First-principles data

Within r²SCAN on r²SCAN+rVV10 geometries, a surface Cu atom (bonded to 8 Cu, and to Zr of the adsorbate; 0.3 Å below the adsorbate-free surface's top heavy atom) beside intact adsorbed ZrCl4 on bare Cu(100) surface (areal coverage of 0.99 per square nanometer) is found to have a Bader charge of Cu (ground state) of -0.40 e and a Bader charge of Cu (with the core hole, counting its charge) of 0.04 e.